Computed values

SevenNet-l3i5 (machine-learned potential) predicts that HfO₂ (P4₂/nmc) has a total energy with respect to the Pca21 structure of 27.85 meV/atom.